Calculated properties

Q: What does LAK on r2SCAN geometries give for an O atom (neighbours Ga at 1.80 Å (which has 4 O), In at 2.04 Å (5 O), In at 2.13 Å (4 O); 2.54 Å from the defect) at interstitial H (charge -1; as H on metal; nearest metals Zn at 1.8 Å, In at 1.9 Å, Ga at 2.6 Å, Ga at 3.0 Å and In at 3.0 Å) in a-InGaZnO (In:Ga:Zn = 3:2:1) (remark: such values missed their lab check; a learned potential made the glass; usually not the lowest form at this charge)?
A: The quadrupole coupling C_Q of ¹⁷O is 4.32 MHz and the field-gradient asymmetry η is 0.41.

Q: What does DFT-HSE06 give for Pd on Zn's site in Zn2SnO4 (space group P4122) (on the 4a site with 6 O neighbours at a mean 2.13 Å)?
A: The zero phonon line (hole capture at charge +1) is 1.67 eV, the relaxation energy (hole capture at charge +1) is 1.27 eV, the mean phonon energy (hole capture at charge +1) is 53 meV, the lower bound on the Huang Rhys factor (hole capture at charge +1) is 24.0 and the classical barrier to nonradiative capture (hole capture at charge +1) is 0.03 eV.

Task: estimate the DFT-r2SCAN result for the 98 O atoms in a-InGaZnO (In:Ga:Zn = 3:1:1) (quenched structure 7, no defects) (remark: not checked against measurements; a learned potential made the glass).
Answer: mean initial-state O 1s binding-energy shift (of the 14 bonded to 2 In and 1 Ga, relative to the mean of all) -0.10 eV, mean initial-state O 1s binding-energy shift (of the 11 bonded to 2 In, 1 Ga and 1 Zn, relative to the mean of all) 0.07 eV, mean initial-state O 1s binding-energy shift (of the 6 bonded to 2 In and 2 Zn, relative to the mean of all) -0.14 eV, mean initial-state O 1s binding-energy shift (of the 8 bonded to 3 In, relative to the mean of all) -0.25 eV, mean initial-state O 1s binding-energy shift (of the 9 bonded to 3 In and 1 Ga, relative to the mean of all) 0.14 eV and mean initial-state O 1s binding-energy shift (of the 17 bonded to 3 In and 1 Zn, relative to the mean of all) 0.11 eV

Task: estimate the r2SCAN on HSE06 geometries result for P on Si's site next to vanadium (V, which isn't a vacancy) on Si's site in 4H-SiC (space group P63mc) (4H polytype, charge 0, spin 1, on the quasi-cubic site of Si and the quasi-cubic site of Si, about C1 symmetry, nucleus: Si with 4 C at 1.84 to 1.90 Å, 3.09 Å from the atom with the most spin, mean of 2 alike).
Answer: net spin on the atom (in its Voronoi cell) 0.011 electrons

Task: estimate the RPBE result for HfO2 (hafnia) (space group Pca21, #29) (polar orthorhombic structure with a > c > b, pulled along [100], all other stress components relaxed to zero) (remark: the same calculation in r2SCAN missed its lab check; the functionals may not fail in the same way; the crystal gives way abruptly).
Answer: ideal tensile strength (first peak of the true stress) 3.07 GPa

Task: estimate the DFT-r2SCAN result for the Σ3 (112)[1-10] symmetric tilt CSL boundary in CsCl-type IrAl with Ir substituted by Ti (segregation site: most compressed Ir, boundary area per solute atom = 0.88 nm²) (remark: not checked against measurements).
Answer: segregation energy from a substitutional site in bulk IrAl (negative if bound) -0.03 eV

Q: What does r2SCAN+rVV10 give for originally bare GaN(10-10) in which 2.0 N per nm² were replaced by 3 Br apiece (surface area of 0.99 nm² per cell)?
A: The shift of the vacuum level from the unmodified surface (against the potential deep in the slab) is 1.21 eV.

Q: What does transition-state theory on HSE06-D3(BJ)//r2SCAN+rVV10 with a ωB97M-V cluster correction give for the etch step (*Si)2SiBr2 + H2O(g) → (*Si)SiBr2(OH) + *SiH (H2O breaking the Si-Si back bond; once the site has reacted with 1 Br2) on Br/Si(100)-(2×1) with Br-Si-Si-Br dimers (simulation cell of 1.18 nm²) (remark: r2SCAN+rVV10 missed its lab check on barriers; includes the strain of a crowded layer; one ligand starts as a bridge to another atom; other bonds change too)?
A: The log10 of the rate of crossing the barrier in s⁻¹ (from the gas at 1 Torr, per free site, 25 °C) is -4.5, the log10 of the rate of crossing the barrier in s⁻¹ (from the gas at 1 Torr, per free site, 250 °C) is -2.2, the log10 of the rate of crossing the barrier in s⁻¹ (from the gas at 1 Torr, per free site, 600 °C) is -0.8, the log10 of the rate constant of crossing the barrier in s⁻¹ (from the adsorbed state, 25 °C) is 2.1 and the log10 of the rate constant of crossing the barrier in s⁻¹ (from the adsorbed state, 250 °C) is 5.4.

Task: estimate the DFT-HSE06 result for the vacancy–silver complex (VZn–AgZn) in wurtzite zinc oxide (space group P63mc, #186) (charge -2, spin 1/2, about Cs symmetry, nucleus: O with 2 Zn at 1.89 Å and 1 Ag at 1.97 Å, 1.97 Å from the atom with the most spin).
Answer: isotropic ¹⁷O hyperfine coupling a -28.8 MHz, axial ¹⁷O hyperfine coupling b (A∥ = a + 2b) -43.7 MHz, net spin on the atom (in its Voronoi cell) 0.269 electrons, net s spin on the atom (in its PAW sphere) 0.005 electrons and net p spin on the atom (in its PAW sphere) 0.226 electrons

Q: What does r2SCAN on HSE06 geometries give for the vacancy–gallium complex (VAl–GaAl) in alpha-aluminum oxide (space group R-3c, #167) (charge 0, spin 3/2, about C1 symmetry, nucleus: O with 3 Al at 1.85 to 2.06 Å and 1 Ga at 2.05 Å, 2.34 Å from the atom with the most spin) (remark: a state with opposed spins is lower; the ground state is unsure; in a test radical the isotropic part was over 25% off the all-electron value)?
A: The isotropic ¹⁷O hyperfine coupling a is -11.9 MHz and the axial ¹⁷O hyperfine coupling b (A∥ = a + 2b) is -8.30 MHz.

Q: What does DFT-r2SCAN give for Ag (space group Fm-3m) (in shear on (110) along [001], other stresses relaxed)?
A: The stiffness of the softest long-wavelength acoustic wave (at 14% shear strain) is 0.2 GPa.

Task: estimate the ωB97M-V//r2SCAN+rVV10 result for the reaction Ba* + F* + HNMe2(g) → Ba(NMe2)* + HF(g) at a top Ba atom (originally bonded to 7 F) on BaF2(111) facet (surface area of 1.48 nm² per cell) (remark: not checked against measurements).
Answer: reaction energy of the ligand's uptake 2.22 eV